Relaxed structures from a DFT study of V on Si's site at the 90° Shockley partial in Si (Fd-3m)

They can include metastable forms and reference structures, such as a clean host or a free molecule. Learned potentials proposed many of the starting structures, and made any amorphous part.

The defect in the dipole's cell (Si575V, charge -1, net moment 2 μB), relaxed in r2SCAN:
576
Lattice="18.8433 -18.9121 -0.0004 21.0148 18.9121 -0.0003 0 0 15.3992" pbc="T T T"
Si 16.461 -12.985 0.037
Si 23.084 -12.99 0.045
Si 18.675 -12.199 0.034
Si 25.257 -12.154 0.04
Si 11.932 -9.845 0.024
Si 7.472 -6.655 0.045
Si 9.703 -5.786 0.043
Si 30.739 3.384 0.039
Si 30.725 5.799 0.029
Si 32.954 6.669 0.036
Si 26.258 9.045 0.003
Si 21.786 9.848 -0.001
Si 28.494 9.859 0.026
Si 15.162 12.173 0.03
Si 21.75 12.209 0.033
Si 17.339 13 0.03
Si 23.965 12.998 0.043
Si 21.005 -16.151 0.092
Si 16.56 -15.345 0.071
Si 9.693 -3.37 0.065
Si 31.845 -2.949 0.064
Si 5.062 -2.748 0.102
Si 37.967 -0.39 0.144
Si 35.367 2.765 0.076
Si 8.646 2.897 0.128
Si 4.338 3.568 0.098
Si 17.24 15.351 0.077
Si 23.865 15.358 0.082
Si 19.417 16.16 0.08
Si 2.474 0.402 0.178
Si 35.726 0.41 0.177
Si 31.599 -0.648 0.306
Si 4.732 -0.393 0.252
Si 9.086 0.618 0.531
Si 29.46 -0.512 1.211
Si 11.357 0.628 1.426
Si 15.752 -0.395 1.697
Si 13.15 -3.471 1.825
Si 19.914 -3.538 1.842
Si 26.457 -3.546 1.838
Si 15.451 -2.739 1.825
Si 22.155 -2.737 1.847
Si 22.512 -0.395 1.813
Si 18.018 0.394 1.766
Si 24.831 0.362 1.838
Si 18.295 2.744 1.823
Si 11.776 2.91 1.787
Si 20.535 3.544 1.841
Si 13.99 3.598 1.807
Si 14.052 5.938 1.847
Si 15.297 -9.834 1.924
Si 21.951 -9.84 1.922
Si 28.518 -9.794 1.874
Si 17.528 -9.052 1.917
Si 24.147 -9.028 1.915
Si 30.721 -6.759 1.877
Si 17.563 -6.688 1.879
Si 24.175 -6.68 1.881
Si 13.085 -5.851 1.878
Si 19.797 -5.898 1.876
Si 26.381 -5.892 1.861
Si 28.645 -2.725 1.875
Si 25.032 2.721 1.862
Si 27.339 3.428 1.895
Si 27.36 5.823 1.893
Si 20.638 5.904 1.873
Si 29.605 6.631 1.948
Si 16.259 6.705 1.869
Si 22.874 6.691 1.886
Si 9.686 6.802 1.865
Si 29.611 9.034 1.948
Si 16.278 9.05 1.906
Si 22.901 9.056 1.918
Si 11.896 9.831 1.874
Si 25.132 9.842 1.929
Si 18.475 9.854 1.915
Si 17.69 -16.141 2.008
Si 19.889 -15.35 2.01
Si 13.098 -13.012 1.965
Si 19.786 -12.993 1.967
Si 15.322 -12.205 1.956
Si 21.984 -12.196 1.963
Si 10.815 -9.022 1.951
Si 10.827 -6.618 1.955
Si 32.909 -5.971 1.963
Si 6.316 -5.887 1.976
Si 32.844 -3.642 2.035
Si 6.241 -3.514 2.014
Si 34.982 -2.757 2.007
Si 8.463 -2.649 2.026
Si 31.963 2.665 1.988
Si 5.437 2.768 2.033
Si 34.179 3.527 1.986
Si 7.566 3.66 2.041
Si 7.508 5.992 1.971
Si 18.435 12.208 1.953
Si 25.104 12.215 1.962
Si 20.634 13.003 1.962
Si 20.527 15.359 2.003
Si 22.725 16.152 2.014
Si 1.401 -0.4 2.097
Si 34.684 -0.399 2.123
Si 39.006 0.408 2.085
Si 32.432 0.329 2.243
Si 5.801 0.421 2.202
Si 8.082 -0.311 2.39
V 28.445 0.062 3.27
Si 12.377 -0.303 3.42
Si 14.673 0.407 3.596
Si 12.025 -2.645 3.741
Si 19.099 -0.401 3.694
Si 21.361 0.4 3.704
Si 15.001 2.751 3.723
Si 17.225 3.539 3.749
Si 10.773 3.759 3.737
Si 18.634 -9.847 3.847
Si 25.223 -9.826 3.844
Si 20.848 -9.057 3.842
Si 14.174 -9.039 3.844
Si 27.418 -9.046 3.8
Si 14.202 -6.66 3.807
Si 20.879 -6.701 3.806
Si 27.414 -6.726 3.789
Si 29.619 -6.015 3.79
Si 16.455 -5.898 3.798
Si 23.091 -5.904 3.804
Si 29.613 -3.702 3.783
Si 23.199 -3.556 3.777
Si 16.557 -3.536 3.756
Si 18.819 -2.75 3.759
Si 25.409 -2.763 3.769
Si 25.956 -0.47 3.791
Si 28.49 2.518 3.793
Si 21.628 2.753 3.76
Si 23.895 3.531 3.769
Si 17.327 5.896 3.788
Si 23.984 5.897 3.804
Si 10.779 6.064 3.777
Si 12.997 6.746 3.775
Si 19.543 6.696 3.8
Si 26.239 6.663 3.81
Si 26.259 9.046 3.846
Si 12.996 9.068 3.795
Si 19.571 9.056 3.835
Si 15.194 9.84 3.835
Si 21.787 9.847 3.845
Si 21.004 -16.153 3.943
Si 16.544 -15.352 3.924
Si 16.451 -12.992 3.888
Si 23.081 -12.994 3.894
Si 18.666 -12.206 3.885
Si 25.254 -12.16 3.889
Si 11.939 -9.836 3.873
Si 7.474 -6.657 3.895
Si 9.704 -5.787 3.892
Si 9.695 -3.371 3.914
Si 31.709 -2.774 3.91
Si 35.346 2.757 3.93
Si 30.729 3.423 3.88
Si 4.337 3.566 3.948
Si 30.743 5.818 3.875
Si 32.96 6.684 3.884
Si 28.496 9.855 3.874
Si 15.157 12.174 3.878
Si 21.75 12.208 3.881
Si 17.332 13.005 3.881
Si 23.966 12.997 3.891
Si 17.23 15.358 3.925
Si 23.866 15.357 3.931
Si 19.409 16.162 3.934
Si 5.063 -2.749 3.951
Si 31.003 -0.491 3.976
Si 37.932 -0.393 4.02
Si 2.474 0.401 4.029
Si 8.648 2.897 3.978
Si 4.733 -0.393 4.102
Si 35.671 0.4 4.066
Si 9.092 0.618 4.38
Si 11.362 0.629 5.275
Si 28.51 -0.638 5.457
Si 15.751 -0.394 5.546
Si 22.411 -0.392 5.636
Si 18.016 0.393 5.611
Si 24.669 0.379 5.58
Si 11.778 2.911 5.636
Si 27.305 3.464 5.639
Si 28.517 -9.797 5.721
Si 30.721 -6.778 5.711
Si 17.556 -6.694 5.729
Si 24.144 -6.718 5.736
Si 26.349 -5.965 5.724
Si 13.085 -5.852 5.727
Si 19.788 -5.905 5.726
Si 26.392 -3.641 5.698
Si 13.15 -3.471 5.675
Si 19.897 -3.545 5.692
Si 28.605 -2.949 5.737
Si 15.451 -2.739 5.674
Si 22.131 -2.743 5.689
Si 18.293 2.742 5.67
Si 24.999 2.728 5.685
Si 20.532 3.544 5.684
Si 13.993 3.598 5.655
Si 27.344 5.846 5.732
Si 14.053 5.937 5.695
Si 20.637 5.904 5.72
Si 16.26 6.704 5.717
Si 22.872 6.693 5.729
Si 9.685 6.799 5.714
Si 11.898 9.817 5.718
Si 13.081 -13.023 5.814
Si 19.78 -13 5.816
Si 15.309 -12.215 5.807
Si 21.977 -12.208 5.813
Si 21.937 -9.856 5.773
Si 15.29 -9.842 5.774
Si 17.521 -9.059 5.767
Si 24.132 -9.056 5.768
Si 10.814 -9.023 5.8
Si 10.826 -6.619 5.806
Si 6.317 -5.887 5.824
Si 32.887 -5.939 5.784
Si 32.804 -3.594 5.816
Si 34.951 -2.75 5.844
Si 31.924 2.662 5.823
Si 34.155 3.513 5.842
Si 7.507 5.99 5.82
Si 29.599 6.627 5.79
Si 16.278 9.048 5.752
Si 29.61 9.031 5.8
Si 22.9 9.057 5.765
Si 25.132 9.843 5.773
Si 18.475 9.854 5.762
Si 18.434 12.209 5.799
Si 25.105 12.215 5.809
Si 20.634 13.001 5.81
Si 20.526 15.357 5.849
Si 17.686 -16.146 5.856
Si 19.884 -15.355 5.859
Si 6.243 -3.515 5.862
Si 8.465 -2.649 5.875
Si 1.403 -0.402 5.947
Si 34.462 -0.42 5.937
Si 39.007 0.406 5.933
Si 5.438 2.767 5.883
Si 7.567 3.659 5.89
Si 22.725 16.15 5.862
Si 32.09 0.277 5.972
Si 5.805 0.42 6.051
Si 8.086 -0.311 6.238
Si 12.379 -0.303 7.271
Si 14.674 0.408 7.447
Si 27.852 0.346 7.457
Si 27.418 -6.75 7.647
Si 29.638 -6.082 7.646
Si 16.449 -5.903 7.649
Si 29.642 -3.786 7.65
Si 16.55 -3.539 7.607
Si 23.178 -3.546 7.625
Si 18.811 -2.752 7.612
Si 25.393 -2.764 7.611
Si 12.026 -2.644 7.591
Si 19.08 -0.4 7.551
Si 25.613 -0.408 7.551
Si 21.332 0.405 7.562
Si 28.356 2.676 7.607
Si 15.001 2.752 7.574
Si 21.616 2.756 7.61
Si 17.226 3.536 7.598
Si 23.881 3.538 7.606
Si 10.775 3.759 7.587
Si 17.327 5.893 7.635
Si 10.78 6.064 7.627
Si 12.999 6.744 7.625
Si 19.542 6.695 7.648
Si 12.998 9.064 7.644
Si 16.447 -12.996 7.736
Si 23.08 -12.998 7.744
Si 18.663 -12.209 7.734
Si 25.253 -12.167 7.741
Si 11.925 -9.852 7.724
Si 18.631 -9.849 7.697
Si 25.221 -9.835 7.697
Si 14.164 -9.05 7.695
Si 20.845 -9.058 7.693
Si 27.419 -9.065 7.656
Si 7.473 -6.655 7.745
Si 14.195 -6.668 7.657
Si 20.872 -6.7 7.658
Si 23.084 -5.901 7.655
Si 9.704 -5.786 7.742
Si 30.709 3.369 7.736
Si 30.707 5.789 7.729
Si 23.977 5.903 7.651
Si 26.23 6.676 7.655
Si 32.94 6.659 7.736
Si 19.571 9.055 7.682
Si 26.254 9.056 7.697
Si 21.787 9.846 7.693
Si 15.19 9.85 7.673
Si 28.494 9.858 7.724
Si 15.148 12.191 7.702
Si 21.751 12.207 7.728
Si 17.328 13.008 7.723
Si 23.967 12.996 7.738
Si 21.004 -16.155 7.79
Si 16.54 -15.357 7.771
Si 9.695 -3.37 7.764
Si 31.755 -2.875 7.791
Si 5.065 -2.75 7.799
Si 37.881 -0.398 7.83
Si 35.587 0.385 7.846
Si 35.339 2.753 7.77
Si 8.649 2.896 7.828
Si 4.337 3.563 7.797
Si 17.22 15.362 7.761
Si 23.868 15.355 7.778
Si 19.4 16.161 7.773
Si 4.739 -0.394 7.95
Si 2.482 0.4 7.873
Si 31.255 -0.594 8.1
Si 9.094 0.618 8.231
Si 29.042 -0.637 9.15
Si 11.365 0.629 9.126
Si 15.747 -0.394 9.401
Si 26.417 -3.6 9.535
Si 13.149 -3.472 9.525
Si 19.891 -3.545 9.545
Si 28.63 -2.913 9.529
Si 15.449 -2.74 9.526
Si 22.123 -2.741 9.547
Si 22.367 -0.388 9.505
Si 18.009 0.395 9.472
Si 24.604 0.413 9.489
Si 18.29 2.744 9.524
Si 24.961 2.756 9.544
Si 11.779 2.911 9.487
Si 20.528 3.547 9.538
Si 27.261 3.503 9.542
Si 13.994 3.6 9.508
Si 14.053 5.94 9.548
Si 21.942 -9.85 9.622
Si 15.29 -9.84 9.624
Si 28.52 -9.806 9.577
Si 17.522 -9.057 9.617
Si 24.138 -9.045 9.616
Si 30.737 -6.8 9.578
Si 17.554 -6.694 9.58
Si 24.157 -6.703 9.582
Si 32.911 -5.978 9.645
Si 13.083 -5.853 9.578
Si 19.785 -5.904 9.578
Si 26.362 -5.936 9.564
Si 20.634 5.907 9.571
Si 27.33 5.878 9.587
Si 29.593 6.631 9.646
Si 16.261 6.704 9.562
Si 22.868 6.695 9.58
Si 9.687 6.792 9.567
Si 16.278 9.049 9.591
Si 22.898 9.059 9.615
Si 11.905 9.799 9.577
Si 25.129 9.849 9.625
Si 18.476 9.852 9.609
Si 18.434 12.207 9.641
Si 17.687 -16.145 9.699
Si 19.886 -15.354 9.705
Si 13.086 -13.018 9.664
Si 19.782 -12.998 9.664
Si 15.314 -12.211 9.656
Si 21.98 -12.204 9.662
Si 10.812 -9.024 9.651
Si 10.825 -6.619 9.655
Si 6.316 -5.886 9.675
Si 32.849 -3.645 9.697
Si 6.243 -3.514 9.712
Si 34.98 -2.759 9.704
Si 8.464 -2.648 9.725
Si 38.991 0.403 9.744
Si 31.948 2.662 9.688
Si 5.438 2.766 9.732
Si 34.173 3.521 9.688
Si 7.567 3.657 9.741
Si 7.508 5.987 9.672
Si 29.607 9.035 9.65
Si 25.103 12.218 9.66
Si 20.634 13 9.655
Si 20.527 15.357 9.69
Si 22.725 16.149 9.705
Si 1.393 -0.404 9.774
Si 34.592 -0.412 9.836
Si 5.806 0.419 9.9
Si 32.303 0.313 9.966
Si 8.087 -0.311 10.088
Si 12.38 -0.303 11.124
Si 28.046 0.323 11.12
Si 25.754 -0.395 11.341
Si 14.676 0.408 11.304
Si 12.025 -2.644 11.442
Si 19.076 -0.399 11.414
Si 21.325 0.41 11.439
Si 28.397 2.665 11.443
Si 15.002 2.752 11.426
Si 10.775 3.757 11.439
Si 18.638 -9.842 11.547
Si 25.224 -9.828 11.545
Si 27.421 -9.053 11.503
Si 14.168 -9.047 11.545
Si 20.852 -9.049 11.542
Si 14.196 -6.666 11.508
Si 20.883 -6.691 11.506
Si 27.422 -6.733 11.491
Si 29.64 -6.053 11.488
Si 16.45 -5.901 11.5
Si 23.098 -5.888 11.502
Si 29.648 -3.75 11.472
Si 16.55 -3.538 11.46
Si 23.202 -3.531 11.471
Si 18.81 -2.751 11.467
Si 25.424 -2.74 11.452
Si 21.609 2.761 11.467
Si 17.227 3.54 11.453
Si 23.87 3.55 11.477
Si 17.326 5.899 11.487
Si 23.97 5.913 11.508
Si 10.781 6.061 11.481
Si 12.998 6.744 11.482
Si 19.544 6.695 11.502
Si 26.222 6.688 11.516
Si 12.999 9.065 11.508
Si 19.57 9.055 11.533
Si 26.251 9.065 11.55
Si 15.201 9.825 11.524
Si 21.787 9.845 11.546
Si 21.004 -16.154 11.638
Si 16.556 -15.347 11.619
Si 16.457 -12.987 11.585
Si 23.082 -12.995 11.594
Si 18.671 -12.202 11.584
Si 25.254 -12.162 11.59
Si 11.929 -9.847 11.574
Si 7.472 -6.654 11.595
Si 9.704 -5.786 11.593
Si 9.694 -3.37 11.615
Si 31.782 -2.895 11.641
Si 5.061 -2.75 11.648
Si 35.36 2.763 11.621
Si 30.731 3.386 11.587
Si 4.337 3.565 11.645
Si 30.717 5.801 11.58
Si 32.949 6.667 11.586
Si 28.493 9.86 11.576
Si 15.172 12.155 11.556
Si 21.749 12.207 11.578
Si 17.342 12.997 11.575
Si 23.965 12.996 11.59
Si 17.248 15.35 11.614
Si 23.864 15.356 11.628
Si 19.422 16.159 11.624
Si 37.958 -0.393 11.687
Si 2.47 0.399 11.711
Si 35.712 0.407 11.713
Si 8.648 2.896 11.679
Si 4.73 -0.394 11.793
Si 31.332 -0.611 11.976
Si 9.09 0.618 12.082
Si 29.081 -0.601 12.949
Si 11.36 0.628 12.977
Si 15.752 -0.394 13.258
Si 22.443 -0.385 13.342
Si 18.018 0.395 13.336
Si 24.717 0.402 13.313
Si 11.778 2.909 13.338
Si 28.519 -9.795 13.426
Si 30.726 -6.76 13.437
Si 17.562 -6.688 13.43
Si 24.169 -6.69 13.43
Si 13.084 -5.852 13.428
Si 19.795 -5.898 13.427
Si 26.375 -5.917 13.411
Si 26.447 -3.577 13.38
Si 13.149 -3.471 13.376
Si 19.906 -3.539 13.393
Si 28.662 -2.873 13.371
Si 15.45 -2.739 13.378
Si 22.144 -2.733 13.393
Si 18.293 2.745 13.379
Si 24.987 2.752 13.391
Si 20.533 3.544 13.402
Si 27.283 3.494 13.383
Si 13.992 3.598 13.359
Si 14.054 5.937 13.401
Si 20.636 5.905 13.428
Si 27.34 5.871 13.429
Si 16.26 6.705 13.418
Si 22.871 6.691 13.445
Si 9.686 6.8 13.416
Si 11.897 9.83 13.431
Si 13.098 -13.008 13.514
Si 19.788 -12.992 13.515
Si 15.323 -12.204 13.506
Si 21.985 -12.197 13.512
Si 15.297 -9.834 13.474
Si 21.949 -9.842 13.471
Si 17.528 -9.051 13.467
Si 10.814 -9.022 13.501
Si 24.145 -9.034 13.465
Si 10.826 -6.618 13.505
Si 32.927 -6.009 13.486
Si 6.314 -5.886 13.525
Si 32.888 -3.691 13.527
Si 35.003 -2.766 13.547
Si 31.972 2.678 13.537
Si 34.192 3.534 13.539
Si 7.508 5.992 13.521
Si 29.599 6.633 13.498
Si 16.28 9.049 13.454
Si 29.61 9.037 13.5
Si 22.899 9.057 13.471
Si 25.13 9.844 13.484
Si 18.478 9.851 13.463
Si 18.438 12.205 13.499
Si 25.102 12.216 13.513
Si 20.637 13 13.509
Si 20.531 15.356 13.548
Si 17.696 -16.14 13.552
Si 19.893 -15.349 13.556
Si 6.239 -3.513 13.562
Si 8.461 -2.648 13.575
Si 1.414 -0.4 13.635
Si 39.027 0.412 13.613
Si 5.435 2.768 13.582
Si 7.565 3.66 13.59
Si 22.728 16.15 13.561
Si 34.686 -0.409 13.657
Si 5.796 0.419 13.748
Si 32.439 0.343 13.756
Si 8.079 -0.311 13.937
Si 28.107 0.341 14.94
Si 12.374 -0.304 14.973
Si 25.82 -0.394 15.216
Si 14.668 0.407 15.151
Si 27.43 -6.714 15.342
Si 16.455 -5.899 15.349
Si 16.558 -3.536 15.308
Si 23.217 -3.524 15.319
Si 18.822 -2.749 15.315
Si 25.443 -2.732 15.3
Si 12.023 -2.645 15.292
Si 19.121 -0.4 15.263
Si 21.397 0.397 15.292
Si 28.408 2.675 15.296
Si 15 2.75 15.276
Si 21.635 2.751 15.321
Si 17.224 3.54 15.304
Si 23.904 3.521 15.343
Si 10.773 3.759 15.287
Si 17.326 5.897 15.34
Si 10.78 6.064 15.328
Si 12.996 6.748 15.328
Si 18.642 -9.838 15.397
Si 25.229 -9.819 15.395
Si 14.17 -9.044 15.394
Si 20.856 -9.045 15.391
Si 27.425 -9.037 15.352
Si 14.2 -6.664 15.357
Si 20.89 -6.686 15.356
Si 29.633 -5.984 15.352
Si 23.105 -5.881 15.351
Si 29.649 -3.656 15.36
Si 23.986 5.891 15.363
Si 19.542 6.697 15.354
Si 26.241 6.658 15.377
Si 12.996 9.071 15.352
Si 19.57 9.056 15.386
Si 15.196 9.839 15.385
